At the ωB97X-D3(BJ) level, gaseous P(SH)3⁻ (doublet, in loosely held pieces, anion of: tris(sulfanyl)phosphine) shows a shortest P–S interatomic distance of 1.993 Å.